Calculated properties

formula, symmetry, case, method, remark, result
SrAg4Sb2, R-3m, r2SCAN structure, DFT-PBEsol, -, "product of bulk resistivity and electron mean free path for current along a, with constant mean free path 48.2 ×10⁻¹⁶ Ω m²; ρλ along the c axis at constant λ 52.6 ×10⁻¹⁶ Ω m²; ρ_0λ from the directionally averaged conductivity in the constant-mean-free-path approximation 49.6 ×10⁻¹⁶ Ω m²"
parallel bilayer of HfS2 on H-MoTe2 in AbA CaB stacking, -, "sites lettered from the bottom, anions in capitals, strained to a common lattice", rev-vdW-DF2 with spin-orbit coupling, "not checked against measurements; rough, as the gap is nearly or fully closed", valence band edge E_v(K) relative to the vacuum above the top surface -5.316 eV; layer 1 contribution to the VBM (layers counted from the bottom) 100 %; layer 2 contribution to the VBM (layers counted from the bottom) 0.00 %; vacuum-aligned CBM at M (top-side vacuum reference) -5.432 eV; share of the CBM partial charge density in layer 1 from the bottom 1 %; share of the CBM partial charge density in layer 2 from the bottom 99 %
RhSn4, "I41/acd, No. 142", r2SCAN structure, LAK, -, Fermi velocity averaged over the Fermi surface 7.46 ×10⁵ m/s
amorphous ternary oxide containing indium and zinc in a mole ratio of 1 to 3, -, "O atom (bonded to 2 In and 2 Zn at 1.95 to 2.22 Å), defect-free, quenched sample 1", LAK on r2SCAN geometries, such values missed their lab check; a learned potential made the glass, ¹⁷O quadrupole coupling constant (C_Q) -1.71 MHz
the gas-phase reaction ZrCl(OMe)3 → ZrCl(OMe)2 + OMe, -, -, ωB97M-V//PBE0-D3(BJ), not checked against measurements, "BDE at 298 K 469.6 kJ mol⁻¹; ΔG (298 K, 1 bar) 414 kJ mol⁻¹; ΔG (500 K, 1 bar) 373 kJ mol⁻¹; ΔG (700 K, 1 bar) 332 kJ mol⁻¹"
purple gold (AuAl2), "Fm-3m, No. 225", C replacing Au, LAK + defect scattering theory, not checked against measurements; spin-orbit coupling would change it; another form has nearly the same energy, dρ_0/dc (c → 0) 12.7 μΩ cm per at.%
gaseous Mn(CF3)(CO)5, -, -, PBE0-D3(BJ), -, "dipole moment 3.13 D; energy of the highest occupied molecular orbital -8.33 eV; calculated HOMO/LUMO gap, ΔE_H-L 6.67 eV; ZPVE 152.1 kJ mol⁻¹; standard molar entropy at 298 K 530 J/(mol K); strongest infrared absorption peak, harmonic wavenumber 2150 1/cm"
Ge4Se3S, P-1, "interstitial Al, an ordered alloy", DD-RSH-CAM, this charge state isn't settled, "d_min(Al–S), q = +3 2.25 Å; d_min(Al–S), q = +1 2.26 Å"
gaseous Ni(C2H4)(CO)2, -, name: dicarbonyl(ethylene)nickel, r2SCAN-D4//ωB97X-D3(BJ), not checked against measurements; the double hybrid and the other functionals disagree, ionisation energy (vertical) 8.51 eV; first adiabatic ionization energy 8.36 eV
H-covered 3C-SiC(001)-2×1, -, "reaction CH3(g) + H* → CH4(g) (abstraction by a radical) at a surface Si atom, 1.52 nm² cell", RPBE//r2SCAN+rVV10, not checked against measurements, "E_ads before reaction (negative = bound) 0.08 eV; reaction energy from separated reactants to separated products -1.12 eV; energy of the adsorbed products relative to the separated reactants, before desorption -1.08 eV; energy needed to release the adsorbed product into the gas phase -0.04 eV"
N2/ε-TaN(10-11) (N-terminated surface), -, -, detailed balance with unit sticking on rev-vdW-DF2, this method missed its lab check on binding energies, log10(k_d/s⁻¹) for desorption at 200 °C -2.1; log10(k_d/s⁻¹) for desorption at 300 °C 1.2; log10(k_d/s⁻¹) for desorption at 400 °C 3.4
amorphous SiO2 with 4.1 OH per nm², -, "C atom (in C4H13N2Si; bonded to 3 H and N; one of 4 alike) of the adsorbed product of the step O-H* + SiH(NMe2)3 → O-SiH(NMe2)2* + HNMe2, coverage 0.69 per nm²", PBEsol ΔSCF on r2SCAN+rVV10 geometries, "its lab check passed, but had no case like this; one small patch, and a learned potential made the glass; the surface is metastable, as it has a lower form; the product may have lower forms", binding energy E_b of the carbon 1s level with respect to the vacuum level of the surface without adsorbates (calibrated to one measured line) 291.23 eV
non-crystalline In–Ga–Zn oxide with [In]:[Ga]:[Zn] = 4:2:3, -, "Zn atom (bonded to 5 O; to 4 O without the defect; 3.67 Å from the defect) at interstitial H (charge +1; as a hydroxyl; nearest metals Zn at 2.5 Å, Zn at 2.7 Å, Zn at 2.8 Å, In at 2.9 Å and Ga at 3.6 Å)", DFT-r2SCAN, such values missed their lab check; a learned potential made the glass, C_Q(⁶⁷Zn) -25.1 MHz; quadrupolar asymmetry parameter η_Q 0.82
"oxygen vacancy with incorporated nitrogen near the interface of amorphous SiO2 on amorphous InGaZnO4, model 2", -, 1.2 Å into the amorphous InGaZnO4 from interface 1, DFT-HSE06, one site in one model; a metastable level; the glass itself may hold the carrier; this method missed its lab check, (+2/+1) charge transition level above the VBM of amorphous InGaZnO4 0.98 eV
N vacancy with added 2 H near the interface of SiO2 on GaN(1-100), -, 0.5 Å into the GaN from interface 1, TASK, one site in one model; shallow levels aren't counted; the passivant doesn't stay bonded at the defect; the defect moves or rebonds away from this site; includes a wider rearrangement of the stack, equilibrium trap charge state with the Fermi level at E_v of GaN 3 e
gas-phase reaction Rh(allyl)(cod) + NH3 → Rh(NH2)(cod) + propene, -, "cod: 1,5-cyclooctadiene", PBE0-D3(BJ), not checked against measurements, ΔH(298 K) of reaction 109.1 kJ mol⁻¹; reaction entropy at a temperature of 298 K and a pressure of 1 bar 41 J/(mol K)
gaseous MoO2(NH2)2, -, name: diamidodioxomolybdenum, binary-encounter-Bethe (BEB) theory on Hartree-Fock orbitals with an ωB97M-V threshold, not checked against measurements; Hartree-Fock's electronic state may differ from DFT's, total electron-impact ionization cross section at 70 eV 11.0 Å²; total electron-impact ionization cross section at 100 eV 11.1 Å²; total electron-impact ionization cross section at 200 eV 9.46 Å²; total electron-impact ionization cross section at 500 eV 5.86 Å²; total electron-impact ionization cross section at 1000 eV 3.63 Å²
gaseous Pt(CO)3, -, name: tricarbonylplatinum, binary-encounter-Bethe (BEB) theory on Hartree-Fock orbitals with an ωB97M-V threshold, not checked against measurements; Hartree-Fock's electronic state may differ from DFT's, total electron-impact ionization cross section at 70 eV 13.1 Å²; total electron-impact ionization cross section at 100 eV 13.3 Å²; total electron-impact ionization cross section at 200 eV 11.3 Å²; total electron-impact ionization cross section at 500 eV 7.06 Å²; total electron-impact ionization cross section at 1000 eV 4.39 Å²
"amorphous Si30B8O72 (borosilicate glass, 4 B : 15 Si)", -, "reaction B-O + NH3 → B-NH2 + H-O of one molecule with one B-O bond, at one 1.36 Å bond picked for a low transition state, with the attacked B bonded to 3 O, and the leaving O to 1 B and 1 Si at an angle of 141° to the bond", transition-state theory on r2SCAN+rVV10, not checked against measurements; the glass is a bond-switching model; may be several orders of magnitude too high; no tunnelling or back reaction, "log₁₀ of the elementary-step rate constant in s⁻¹ once the molecule has reached the bond, at 25 °C -8.0; reaction rate per bond at 25 °C in equilibrium with a gas reservoir at 1 bar (log10 of the value in s⁻¹) -8.0"
pair of neutral Cs and Au atoms in vacuum, -, "lowest electronic state found, the interaction energy over the bare nuclei's repulsion", scalar-relativistic r2SCAN, not checked against measurements, screening function at r = 0.9 Å 0.00815; screening function at r = 1 Å 0.00570; screening function at r = 1.1 Å 0.00398; screening function at r = 1.2 Å 0.00278; screening function at r = 1.3 Å 0.00194; screening function at r = 1.4 Å 0.00136
non-crystalline In–Ga–Zn oxide with [In]:[Ga]:[Zn] = 1:4:1, -, "Ga atom (bonded to 5 O; to 6 O without the defect; 2.25 Å from the defect) at an O vacancy holding one H (charge -1; as H on metal; the missing O was bonded to 3 Ga; nearest metals Ga at 1.8 Å, Ga at 2.0 Å, Ga at 2.3 Å, In at 2.8 Å and Ga at 2.9 Å)", DFT-r2SCAN, "such values missed their lab check; a learned potential made the glass; metals trap two of the electrons, and in HSE06 such forms are almost never as stable as charge +1; includes a lasting rearrangement of the glass", NQCC C_Q for Ga-71 -15.6 MHz; quadrupolar asymmetry parameter η_Q 0.53
amorphous ternary oxide containing gallium and zinc in a mole ratio of 2 to 1, -, "Zn atom (bonded to 3 O at 1.86 to 1.98 Å), defect-free, quenched sample 1", DFT-r2SCAN, such values missed their lab check; a learned potential made the glass, C_Q(⁶⁷Zn) 46.0 MHz; quadrupolar asymmetry parameter η_Q 0.86
amorphous sp²-bonded BN, -, "one NH3 molecule, at one cell's bottleneck, in a ring of 6 B and 6 N atoms, centred 1.88 Å from the nearest atom of the undisturbed glass, closest contact H to N 1.82 Å", PBE0-D3(BJ) on r2SCAN+rVV10 geometries, "not checked against measurements; the glass is a bond-switching model; for the intact gas, which may also react with the glass; a lower path may be missing", "permeation energy barrier ΔE_perm (top of the easiest pathway through the glass, with the free gas as zero) 3.10 eV; percolation barrier for diffusion through the glass, measured from the deepest site 4.67 eV"
amorphous Si3N4 with 4.3 NH2 and 4.3 NH per nm², -, "MoCl5 adsorbed on a full inhibitor layer of 1,2-ethanedithiol (bound by ethanedithiol + NH2* → C2H5S2* + NH3; 3.4 per nm²), 1.16 nm² cell", HSE06-D3(BJ)//r2SCAN+rVV10, not checked against measurements; one patch of a glass that a learned potential made; the reference layer relaxed to a lower form; the slab has a lower form, "adsorption energy for molecular (undissociated) adsorption, negative if favorable -1.20 eV"
CuAu-ordered GaAlAs2, P-4m2, "Ti on Ga's site, an ordered alloy", DFT-HSE06, less sure for a partly filled d or f shell; this method missed its lab check, (0/+1) CTL above the VBM 0.45 eV; (0/+1) CTL below the CBM 1.39 eV; (−1/0) CTL above the VBM 1.44 eV; (−1/0) CTL below the CBM 0.41 eV
amorphous InGaZnO4 (cooled at 270 K/ps), -, "O atom (bonded to 2 In and 1 Ga; 2.86 Å from the defect) at interstitial H (charge -1; as H on metal; nearest metals Ga at 1.7 Å, In at 2.0 Å, In at 2.7 Å, Ga at 3.1 Å and Ga at 3.1 Å)", LAK on r2SCAN geometries, such values missed their lab check; a learned potential made the glass; usually not the lowest form at this charge, ¹⁷O quadrupole coupling constant (C_Q) 4.81 MHz
the gas-phase reaction WCl5 + NH3 → WCl4(NH2) + HCl, -, -, transition-state theory on ωB97M(2)//PBE0-D3(BJ), not checked against measurements; spin-orbit coupling is treated only roughly; the barrier from the reactants' complex may be much higher, common logarithm of the pseudo-unimolecular rate constant in s⁻¹ at 200 °C with the co-reactant at 100 Pa 0.7; common logarithm of the pseudo-unimolecular rate constant in s⁻¹ at 300 °C with the co-reactant at 100 Pa 1.0; common logarithm of the pseudo-unimolecular rate constant in s⁻¹ at 400 °C with the co-reactant at 100 Pa 1.3
"H_ad–Zr_W complex, free-standing 2H-phase WSe2 single layer", -, -, rev-vdW-DF2, depends on the cell's size; the same atoms are lower as another defect; such values missed their lab check, (0/+1) CTL above the VBM -0.24 eV; (0/+1) CTL below the CBM 1.84 eV; position of the +1/0 defect transition level relative to E_vac -5.56 eV
gas-phase ligand-exchange reaction Al(CH3)2Cl + SiH2Cl2 → Al(CH3)Cl2 + SiH2ClCH3, -, -, transition-state theory with Eckart tunneling on ωB97M-V//ωB97X-D3(BJ), not checked against measurements, log₁₀ of the rate coefficient in cm³ molecule⁻¹ s⁻¹ at 100 °C in the high-pressure limit -26.3; log₁₀ of the rate coefficient in cm³ molecule⁻¹ s⁻¹ at 200 °C in the high-pressure limit -24.0; log₁₀ of the rate coefficient in cm³ molecule⁻¹ s⁻¹ at 300 °C in the high-pressure limit -22.4; log₁₀ of the rate coefficient in cm³ molecule⁻¹ s⁻¹ at 400 °C in the high-pressure limit -21.3
amorphous ternary oxide containing indium and zinc in a mole ratio of 5 to 1, -, metal atom (of those within 4 Å) whose 1s level changes most at an O vacancy (charge +2), HSE06 on r2SCAN geometries, "such values missed their lab check, which had only other elements; a learned potential made the glass; some sites aren't minima in HSE06; some sites include a lasting rearrangement of the glass", "mean magnitude of the ¹¹⁵In quadrupolar coupling constant C_Q over 7 sites where that atom is In 284 MHz; lower end of the range of ¹¹⁵In C_Q magnitudes at 7 indium sites 152 MHz; max abs(C_Q) for ¹¹⁵In over 7 sites where that atom is In 528 MHz; site-to-site variation in the absolute ¹¹⁵In quadrupole coupling constant C_Q (1σ, 7 indium sites) 119 MHz"
BO* dissociation to B* and O* on the Al-terminated Al3Ta(110) surface, -, -, rev-vdW-DF2, not checked against measurements, Δ_rE for separately adsorbed species 0.76 eV
"the aqueous cleavage of the Si-N bond of Si(NH2)-NH at a corner of the cage Si4(NH)6, whose other corners bear H (a cluster model of silicon nitride) by HF2⁻", -, "3 further explicit waters, etchant at 1 mol/L, associative path", LC-ωPBE-D3(BJ)/SMD//B3LYP-D4, this method missed its lab check; the change with temperature is unreliable; ωB97M-V's Si-N barriers are far below those from measured etch rates, base-10 logarithm of the per-bond Eyring rate in s⁻¹ at 80 °C and an etchant concentration of 1 mol L⁻¹ 5.7